Q: What does RPBE//r2SCAN+rVV10 give for the etch step (*Ge)GeF3 + HF(g) → *GeH + GeF4(g) (HF breaking the last Ge-Ge back bond; once the site has reacted with 2 F2) on Ge(100)(2×1) with two F atoms per dimer (one on each Ge) (simulation box with 1.28 nm² in-plane area) (remark: r2SCAN+rVV10 missed its lab check on barriers; a higher saddle may lie on the way; may include the relief of strain in an etched pit; the by-product is still bonded)?
A: The reverse barrier (from the adsorbed products) is 1.18 eV.

Task: estimate the r2SCAN+rVV10 result for the reaction Al* + 3 F* + 2 H2(g) → Al vacancy + AlH2F(g) + 2 HF(g) at a top Al atom (originally bonded to 3 F and 3 O) on α-Al2O3(0001) slab with a fluorinated surface holding 10.2 F per nm² (with surface reconstruction, 1.37 nm² surface cell) (remark: this method missed its lab check on which materials etch; the starting site has a lower form; the surface has many rebuilt forms, and lower ones may exist).
Answer: overall reaction energy per atom removed 8.19 eV

Q: What does a mean-field microkinetic model on RPBE//rev-vdW-DF2 (worse than guessing on published processes) give for Mo deposition on an Mo(110) substrate by thermal ALD with sequential exposures to MoCl4 and then HCHO (doses: 10 Pa for 2 s then 100 Pa for 10 s, with 5 s purges) (remark: this model missed its lab check; saturation is unsure, as dense layers rebuild the surface; no growth of Mo, with solid C favoured; that may be false, as this functional puts deposition too far uphill; not yet steady)?
A: The net Mo growth per cycle (300 °C) is 0.00 atoms/nm².

Q: What does PBEsol ΔSCF on r2SCAN+rVV10 geometries give for a Br atom (bonded to 2 Ru of the surface) of adsorbed atomic Br on pristine RuAl (110) facet (adsorption density 1.00 nm⁻²) (remark: not checked against measurements)?
A: The core-level Br 3d5/2 binding-energy shift (relative to Br bonded to H in gaseous HBr, after adding the adsorbate-free surface's work function) is -3.58 eV.

Task: estimate the rev-vdW-DF2 result for MoOI(ads) on the mixed Mo–Si termination of tetragonal MoSi2(110) (remark: this method missed its lab check on binding energies).
Answer: harmonic free energy of adsorption at 10 Pa (200 °C) -4.15 eV, harmonic free energy of adsorption at 10 Pa (300 °C) -3.85 eV and harmonic free energy of adsorption at 10 Pa (400 °C) -3.55 eV

Task: estimate the ωB97M(2)//PBE0-D3(BJ) result for the gas-phase reaction Zr(OMe)4(NH3) → Zr(OMe)4 + NH3 (remark: not checked against measurements).
Answer: bond dissociation enthalpy at 298 K 52.7 kJ/mol

Q: What does r2SCAN+rVV10 give for anatase TiO2 ((101) film at -0.5% biaxial strain, space group C2/m) (remark: not checked against measurements)?
A: The theoretical band gap is 2.54 eV.

Task: estimate the r²SCAN result for a C–F defect pair (C_O–F_O) in ferroelectric orthorhombic HfO2 (ground-state configuration in each charge state) (remark: not checked against measurements).
Answer: relaxation volume (charge -1, Fermi level at the valence band top) 7.3 Å³, relaxation volume (charge -1, Fermi level at the conduction band bottom) 5.5 Å³, slope of the formation energy with tensile biaxial strain in the (001) plane (charge -1, Fermi level at the valence band top) -104 meV/% and slope of the formation energy with tensile strain under uniaxial stress along [100] (charge -1, Fermi level at the valence band top) 0 meV/%